{"formula": "amorphous InGaZnO4", "case": "O atom (neighbours Ga at 1.90 Å (which has 4 O), Zn at 2.05 Å (4 O), In at 2.16 Å (5 O), In at 2.30 Å (6 O)), defect-free, quenched sample 3, 1 eV broadening, energy scale calibrated to ZnO's measured peak", "xc": "LAK with a full core hole on r²SCAN geometries", "remark": "such values missed their lab check; a learned potential made the glass", "onset of the O K-edge absorption (where the cross-section reaches 0.25 Mb) [eV]": 532.14, "centroid of the O K-edge absorption (over 528 to 548 eV) [eV]": 538.47, "peak energy of the O K-edge absorption (1st of 4 peaks) [eV]": 534.1, "peak energy of the O K-edge absorption (2nd of 4 peaks) [eV]": 538.0, "peak energy of the O K-edge absorption (3rd of 4 peaks) [eV]": 539.8, "peak energy of the O K-edge absorption (4th of 4 peaks) [eV]": 545.5}